Calculated properties

* ordered Cd0.25Zn0.75S0.5Se0.5 (No. 156), -2.4% uniaxial deformation along [1-100]: GGA-PBE a 3.950 Å, cell length c 13.36 Å, volumetric mass density 4.799 g/cm^3, nearest-neighbor distance averaged over all atoms 2.428 Å, min. Se–1NN distance 2.450 Å, maximum first-shell Se–neighbour separation r_max 2.597 Å
* wurtzite gallium monoarsenide (No. 186), (0001) in-plane biaxial strain of -2.4%: GFN1-xTB (tight binding) strain energy 11.22 meV per atom, ⟨σ∥⟩ (tension positive) -3.316 GPa
* ZrCuSiAs-type LaMnAsO (P4/nmm), at 4 GPa: r2SCAN meta-GGA direction-averaged hole mass mh (harmonic mean) 0.467 m_e, largest local magnetic moment (spin contribution) 3.815 μ_B; vs experimental value: LaMnAsO (ZrCuSiAs type, P4/nmm) at ambient pressure: ordered moment 3.34 μB (for Mn, G-type antiferromagnetic, approximate value)
* GeBi2Te4, sheet: DFT-LDA ionization potential 5.27 eV
* SrCaNi5Zn5 (No. 35), +3% uniaxial deformation along [100]: GGA-PBE D(E) averaged from about 0.4 eV below to about 0.4 eV above EF 0.593 states/eV per atom, strain energy 3.839 meV per atom, uniaxial tensile stress (negative in compression) 2.639 GPa
* ordered AlP0.5As0.5 (No. 160), +0.5% uniaxial deformation along [0001]: GGA-PBEsol lowest q = 0 optical phonon frequency ν_opt (minus sign if imaginary) 86.15 1/cm, mean high-frequency relative permittivity 8.947
* YInGaSb3 (C2/m): PET-OMat-S (machine-learned potential) enthalpy of formation -0.22 eV atom⁻¹
* ordered SnS0.5Se0.5 (No. 31): TPSS (remark: doubtful: it includes the strain energy of another functional's geometry) enthalpy of formation -0.51 eV atom⁻¹